Computed values

According to r2SCAN meta-GGA, B2 YCu has an rms Fermi velocity of 6.55 10⁵ m/s, a Drude plasma frequency for E ∥ a of 5.36 eV, a plasma frequency for light polarized along b of 5.36 eV and a c-axis plasma frequency of 5.36 eV. At the r2SCAN meta-GGA level, rhombohedral CeIr₃ (space group R3̄m) shows an rms Fermi velocity of 2.27 10⁵ m/s, a Drude plasma frequency for E ∥ a of 2.16 eV, a plasma frequency for light polarized along b of 2.16 eV and a c-axis plasma frequency of 2.51 eV.